Formula	Symmetry	System	Theory	Index of refraction at λ = 193 nm (HSE06)	Δn at 193 nm (HSE06 bands)
Li3SmAt6	C2/m	wavelength: 193	HSE06	2.30	0.150
double perovskite Sr2AlNbO6	-	wavelength: 193	HSE06	2.13	0.000